According to hybrid DFT (HSE06), the B_i defect in c-boron nitride (total magnetic moment 0 μB for q = +3 and 1 μB for q = +2) (remark: one charge is never the lowest (negative U); such energies were too low in their lab check) has an E_opt (vertical), electron photoionization to the conduction band from charge +2 of 4.97 eV and a photon energy of vertical emission on hole capture at charge +2, if radiative of 0.82 eV.

At the DFT (r2SCAN) level, the Ir_Ti defect in rutile titanium dioxide (total magnetic moment 3 μB for q = +2 and 2 μB for q = +1) (remark: depends on the cell's size; the host also self-traps holes; such energies were too low in their lab check) shows an E_opt (vertical), hole photoionization to the valence band from charge +2 of 1.30 eV.

At the DFT (r2SCAN) level, Ba on Hf's site next to F on O's site in monoclinic HfO2 in P21/c (on the O site with 3 Hf neighbours at a mean 2.08 Å, net spin 1 μB at charge -2 and 0 μB at charge -3) (remark: it has rearranged away from the named sites; one charge is never the lowest (negative U); one charge would lose its carrier to a band; such energies were too low in their lab check) shows an E_opt (vertical), electron photoionization to the conduction band from charge -3 of 0.68 eV.

According to DFT (r2SCAN), the C_La defect in hexagonal lanthanum oxide (total magnetic moment 1 μB for q = -4 and 0 μB for q = -5) (remark: the same atoms are lower as another defect; an unsure charge correction; such energies were too low in their lab check) has an E_opt (vertical), electron photoionization to the conduction band from charge -5 of 1.53 eV.